First-principles data

Within GGA-PBEsol, rhombohedral AlGaP2 (space group #160) (+1.5% equibiaxial strain in (0001)) (remark: without LO-TO splitting) is found to have a maximum zone-center phonon frequency (no LO-TO splitting) of 424 cm⁻¹.